First-principles data

Crystal	Symmetry	System	Theory	Remark	Result
tetragonal Sr2As	I4/mmm, #139	Bi incorporated on the As sublattice (Bi_As), 1 in every 10 substituted	MS1	-	computed HOMO-LUMO gap 0.000 eV
thortveitite (Sc2Si2O7)	C2/m	Bi substituting for Si, 1 in 8	DD-PBE0	-	computed HOMO-LUMO gap 3.006 eV; total spin magnetic moment of the cell 1 μB; largest single-site spin moment (m_max) 0.362 μB
cubic HgSnCs2Br6	Fm-3m, #225	-	DFT-PBEsol	-	computed HOMO-LUMO gap 0.000 eV
WSe2	P-6m2	neutral W vacancy (site 2 of 3), 36-atom cell	DFT-PBEsol	-	computed HOMO-LUMO gap 0.000 eV
monoclinic AlGa6As4Sb3	Cm, #8	neutral As monovacancy (V_As) (site 3 of 4), cell size N_atoms = 42	DFT (LDA)	-	computed HOMO-LUMO gap 0.000 eV
4H-ZnS	P63mc	I substituting for S (site 2 of 2), 1 in 16	hybrid DFT (HSE06)	-	computed HOMO-LUMO gap 0.000 eV
monoclinic SnSi2Ge3	Pm, #6	Ga incorporated on the Si sublattice (Ga_Si) (site 4 of 4), dopant: Ga, 12.5%	DFT (r2SCAN)	-	computed HOMO-LUMO gap 0.000 eV
In4AsSb3	I-42m	neutral As vacancy, 32-atom cell	DFT-PBEsol	-	computed HOMO-LUMO gap 0.000 eV
chalcopyrite cadmium germanium arsenide	I-42d, #122	S incorporated on the As sublattice (S_As), 1 in every 16 substituted	rev-vdW-DF2	-	computed HOMO-LUMO gap 0.000 eV
rhombohedral CoCdC2O6	R-3, #148	Cl incorporated on the O sublattice (Cl_O), 1 in every 24 substituted	HISS	-	computed HOMO-LUMO gap 2.693 eV; total spin magnetic moment of the cell 11 μB; largest single-site spin moment (m_max) 2.758 μB
laitakarite (Bi4Se3)	-	vanadium incorporated on the Bi sublattice (3-fold site), 1 in every 16 substituted	r2SCAN+D3(BJ)	doubtful: the moment doesn't fit the electron count, so bands are partly filled on this k-mesh	computed HOMO-LUMO gap 0.000 eV
rhombohedral PbMgF6	R-3, #148	Bi incorporated on the Pb sublattice (Bi_Pb), 1 in every 4 substituted	DD-RSH-CAM	-	computed HOMO-LUMO gap 4.307 eV; total spin magnetic moment of the cell 1 μB; largest single-site spin moment (m_max) 0.236 μB